DFT results

[DFT-PBEsol] SrBaSeTe (space group R3m, rhombohedral): energy of formation = -1.88 eV/atom